First-principles data

Cs2AuCl (Cmcm, No. 63) was studied in r²SCAN+rVV10, where its formation energy equals -1.30 eV per atom.
Within r²SCAN+U, langasite Ba3Fe3TaSi2O14 is found to have a mean Bader basin volume (Ba) of 24.3 Å³, a mean Bader basin volume (Fe) of 9.2 Å³, a mean Bader basin volume (Ta) of 8.9 Å³, a mean Bader basin volume (Si) of 2.9 Å³ and a mean Bader basin volume (O) of 15.7 Å³.
Y5NS4 (I4/mmm, No. 139) was studied in DFT-r2SCAN, where its interband ε2 (0.5 eV) equals 27, its interband ε2 (0.75 eV) equals 14, its interband ε2 (1 eV) equals 5.5, its interband ε2 (1.25 eV) equals 8.1, its interband ε2 (1.5 eV) equals 9.1 and its interband ε2 (2 eV) equals 3.0.
Within DFT-r2SCAN, Ti8TaNb2 (C2/m, No. 12) is found to have a field gradient Vzz (Ta) of -13.0 ×10²¹ V/m², a field gradient's asymmetry (Ta) of 0.83, a quadrupole coupling size (Ta) of 1000 MHz, a highest NQR line (Ta) of 199 MHz, a field gradient Vzz (Nb) of -5.50 ×10²¹ V/m² and a field gradient's asymmetry (Nb) of 0.55.
ordered Hf0.75Zr0.25Pt (Pm, No. 6) was studied in DFT-r2SCAN, where its elastic constant (C46) equals 1.8 GPa.
ordered NbTe1.5Se0.5 (P-6m2, No. 187) was studied in r²SCAN+rVV10, where its magnetic moment equals 0.29 μB per atom.
Within DFT-r2SCAN, Ca3CuIn3Ge2 (P-62m, No. 189) is found to have a shear modulus of 40.8 GPa, a Young's modulus of 98.7 GPa, a Poisson ratio of 0.21, a density of 5.43 g/cm³, a hydrostatic bulk modulus of 56.7 GPa and a universal anisotropy index of 0.06.
Mn(C3H6O)2(SCN)2 (P-1, No. 2) was studied in r²SCAN+rVV10, where its electrons per atom (filled shells, N 2p) equals 3.8, its band centre from the valence band top (filled shells, N 2p) equals -4.50 eV, its electrons per atom (filled shells, H 1s) equals 0.6, its band centre from the valence band top (filled shells, H 1s) equals -5.77 eV, its electrons per atom (filled shells, Mn 3d) equals 5.2 and its band centre from the valence band top (filled shells, Mn 3d) equals -2.12 eV.
Within DFT-r2SCAN, Ba2AgAu6Bi (C2/m, No. 12) is found to have a plasma frequency of 3.20 eV, a rms Fermi velocity of 5.72 ×10⁵ m/s, a resistivity times mean free path of 30.0 ×10⁻¹⁶ Ω m², a lowest plasma frequency of 1.94 eV, a highest plasma frequency of 3.76 eV and a resistivity times mean free path along best axis of 22.5 ×10⁻¹⁶ Ω m².
CsZnGaAs2 (C2/m) was studied in r²SCAN+rVV10, where its volume equals 27.7 Å³ per atom.
Within r²SCAN+rVV10, K2CeI2Cl4 (C2/m, No. 12) is found to have a field gradient Vzz (K) of 0.30 ×10²¹ V/m², a field gradient's asymmetry (K) of 0.14, a quadrupole coupling size (K) of 0.434 MHz, a highest NQR line (K) of 0.218 MHz, a field gradient Vzz (Ce) of 9.06 ×10²¹ V/m² and a field gradient's asymmetry (Ce) of 0.46.
Li2CuCo(PO4)2 (P21/m, No. 11) was studied in r²SCAN+U, where its magnetic moment equals 0.00 μB per atom.
Tl2UPuO6 (Fm-3m, No. 225) was studied in DFT-r2SCAN, where its sizes of spin moments (with spin-orbit coupling, Pu) equals 3.36 μB and its net spin moment (with spin-orbit coupling) equals 3.82 μB per formula unit.
Ca5AgO6 (C2/m, No. 12) was studied in DFT-r2SCAN, where its elastic constant (C44) equals 59.0 GPa, its elastic constant (C55) equals 66.2 GPa, its elastic constant (C66) equals 58.9 GPa, its elastic constant (C15) equals 10.7 GPa, its elastic constant (C25) equals 5.4 GPa and its elastic constant (C35) equals 15.5 GPa.
Within DFT-r2SCAN, YSc2ZrN4 (R3m) is found to have a bulk modulus of 211 GPa.
BiMnSn2Se5 (Cmc21, No. 36) was studied in r²SCAN+rVV10, where its calculated band gap equals 0.00 eV.